Within ωB97M(2) with measured sublimation enthalpies, the reaction MoO2Cl2(g) + 2 NH3(g) → Mo(s) + N2(g) + 2 HCl(g) + 2 H2O(g) (remark: the same calculation in ωB97M-V missed its lab check) is found to have a reaction enthalpy at 298 K of 0.82 eV. the net reaction RuO4(gas) + 4 HCHO(gas) → Ru(solid) + 4 CO2(gas) + 4 H2(gas) was studied in CCSD(T) with measured sublimation enthalpies, where its reaction enthalpy at 298 K equals -9.50 eV. Within ωB97M-V with measured sublimation enthalpies, the reaction Rh(EtCp)(CO)2(g) + 37/2 O3(g) → Rh(s) + 7 CO2(g) + 2 CO(g) + 37/2 O2(g) + 9/2 H2O(g) (remark: this method missed its lab check) is found to have a reaction enthalpy at 298 K of -74.45 eV. the reaction Ir(MeCp)(chd)(g) + 9/2 H2(g) → Ir(s) + 6 C2H4(g) (chd: 1,3-cyclohexadiene) was studied in CCSD(T) with measured sublimation enthalpies, where its reaction enthalpy at 298 K equals 1.09 eV.